DFT results

AlGa3N3Sb (space group #38); SCAN (remark: doubtful: it includes the strain energy of another functional's geometry); formation energy per atom: -0.2 eV atom⁻¹
AuCu3Sn2 (space group #164); hybrid DFT (HSE06); formation energy per atom: 0.1 eV atom⁻¹
Ru3Zn (space group #139); PET-OMat-S (machine-learned potential); formation energy per atom: 0.2 eV atom⁻¹
In2N7Sc4Y (space group #160); DFT-PBEsol; formation energy per atom: -1.4 eV atom⁻¹
HgCu4 (space group I4/m); DFT (r2SCAN); formation energy per atom: 0.1 eV atom⁻¹
LaLuY2O6 (space group Pm); DFT (r2SCAN); formation energy per atom: -3.8 eV atom⁻¹
Mg3Se4Sn (space group #121); rMS-RPBEl; formation energy per atom: -0.9 eV atom⁻¹
SiTaZn2 (space group #123); DFT-PBEsol; formation energy per atom: -0.1 eV atom⁻¹
AuIRb2 (space group #166); SevenNet-l3i5 (machine-learned potential); formation energy per atom: -0.9 eV atom⁻¹
AlO2SY (space group #99); hybrid DFT (HSE06); formation energy per atom: -3.0 eV atom⁻¹
TaIrZn (space group Imm2); hybrid DFT (HSE06); formation energy per atom: -0.4 eV atom⁻¹
TiNiCu (space group I4mm); r2SCAN-L; formation energy per atom: -0.3 eV atom⁻¹